First-principles data

Ge–H oxidation in GeH(SiH3)F–H (SiGe cluster model) by H2O2(aq), 3 further explicit waters, etchant at 1 mol/L, a second alternative to the lowest path found, multistep oxidation by ωB97M-V/C-PCM//B3LYP-D4 (remark: this method missed its lab check; rough, as a constrained structure stands in for a saddle; a closed shell was kept, though an open one is lower; probably too high, as this functional overestimates saddles with a long O-O bond; ωB97M-V's barriers for Ge and SiGe are far above those from measured etch rates) -> Gibbs free energy of activation ΔG‡ at 25 °C for the greatest climb from the reactants or any previously reached minimum 181.3 kJ mol⁻¹